{"formula": "F-modified MgO(100) (O → 2 F, 11.4 per nm²), initially bare", "case": "recoil ejection of MgF from the surface, whole MgF group kicked away from the surface along its normal, ligands shared with neighbours included, 4 Mg-F and 1 F-Mg surface bonds, Mg 0.45 Å below the topmost atom, 1.41 nm² slab cell at 0 K, single trajectory, 13.8 eV recoil", "xc": "r²SCAN molecular dynamics", "net potential-energy increase ΔE_p after 60.04 fs [eV]": 7.69, "net potential-energy increase ΔE_p after 74.71 fs [eV]": 8.71, "net potential-energy increase ΔE_p after 90.9 fs [eV]": 9.35, "net potential-energy increase ΔE_p after 110.11 fs [eV]": 9.69}
{"formula": "SiCl3OC(CH3)(CHC(CH3)(O))(ads) → acac(ads) + SiCl3(ads) on NiSi(010) with Ni/Si termination (axes b < a < c)", "case": "acac: acetylacetonate", "xc": "harmonic transition-state theory on r²SCAN+rVV10//rev-vdW-DF2", "remark": "the same calculation in rev-vdW-DF2 missed its lab check on barriers; the path may rise further; only an estimate, as no saddle converged", "log10 of the reverse rate constant in s⁻¹ at 300 °C, per site at unit coverages": -2.1, "log10 of the reaction probability per incident gas molecule at 300 °C": 0.0}
{"formula": "tungsten disilicide", "sg": "I4/mmm", "case": "vacancy-mediated migration of iridium, occupying the W lattice site, associated with a missing W atom", "xc": "PBEsol on r²SCAN geometries", "remark": "not checked against measurements; may not be converged with the cell's size", "solute–vacancy binding energy (positive = attractive) [eV]": 0.30}
{"formula": "Ruddlesden-Popper-type Sr4Hf3O10", "case": "(001)-oriented film under -2% biaxial strain, space group P21/c, axes of the ideal Ruddlesden-Popper cell with a ≤ b", "xc": "LDA", "remark": "not checked against measurements; the Ruddlesden-Popper cell can't hold tilts that may lower it", "lattice constant a [Å]": 3.963, "b-axis length [Å]": 3.963, "c lattice parameter [Å]": 29.351, "volume per f.u. [Å3]": 230.46, "mean metal–anion–metal bridging angle between octahedra [degrees]": 156.8, "max(abs(α − 90°), abs(β − 90°), abs(γ − 90°)) [degrees]": 0.3}
{"formula": "gaseous Ir(PF3)", "case": "name: (trifluorophosphine)iridium", "xc": "binary-encounter-Bethe (BEB) theory on G0W0 levels//ωB97X-D3(BJ)", "remark": "not checked against measurements", "electron-impact TICS at 70 eV [Å²]": 13.4, "electron-impact TICS at 100 eV [Å²]": 13.5, "electron-impact TICS at 200 eV [Å²]": 11.3, "electron-impact TICS at 500 eV [Å²]": 7.03, "electron-impact TICS at 1000 eV [Å²]": 4.37}
{"formula": "TiTaN2", "sg": "I41/amd", "case": "Sn_Ta, atomically ordered alloy", "xc": "PBEsol on r²SCAN geometries", "remark": "not checked against measurements", "solution energy of Sn relative to bulk Sn and bulk Ta [eV]": 5.17}
{"formula": "zinc oxide", "case": "Li_i–Ag_Zn center, charge 0, Cs symmetry, local vibrational mode: the 4th highest of 6, in a phonon gap", "xc": "r2SCAN", "remark": "its lab check passed, but had no case like this", "harmonic isotopic shift on replacing a nearby ¹⁶O with ¹⁸O [cm-1]": -4.2}
{"formula": "In-Ga-O in the amorphous phase (In:Ga at. ratio 1:1)", "case": "O atom (bonded to 2 In and 1 Ga; 2.97 Å from the defect) at interstitial H (charge +1; as a hydroxyl; nearest metals Ga at 2.5 Å, In at 2.7 Å, In at 2.7 Å, Ga at 2.8 Å and In at 3.1 Å)", "xc": "r2SCAN", "remark": "such values missed their lab check; a learned potential made the glass", "¹⁷O quadrupolar coupling constant C_Q [MHz]": 4.52, "asymmetry η_Q of the quadrupole coupling tensor": 0.19}